First-principles data

When tetragonal Co1 Fe2 Pd1 in P4/mmm is calculated with DFT (PBE), the N(E) within ~0.2 eV of E_F is 0.688 states/eV per atom, the ⟨v_F⟩ is 3.476 10⁵ m/s, the spin polarization near E_F is -58.16 %, the largest atomic spin magnetic moment is 2.870 μ_B, the G_Hill is 70.35 GPa and the Hill-averaged Young's modulus is 185.2 GPa.